Simulation summary

r2SCAN+rVV10 predicts that dicarbonyl(cyclopentadienyl)cobalt adsorbed on a full inhibitor layer of acetylacetone (enol) (bound by Hacac → C5H7O2* + ½ H2; 2.7 per nm²) on Cu(111) (clean surface) (1.48 nm² periodic slab model) (remark: the inhibitors move aside, over an unknown barrier) has a minimum Co(molecule)–Cu(surface) distance of 2.54 Å, a minimum C(molecule)–Cu(surface) distance of 1.94 Å, a height of the precursor's Co relative to the undisturbed layer's topmost non-H atom of -1.4 Å and a net Bader charge of the adsorbed molecule of -0.53 e.